Ag₂HgSiTe₄ in I4̄ by HSE06 => theoretical lowest direct bandgap 1.17 eV, theoretical electronic band gap E_g with SOC included 0.90 eV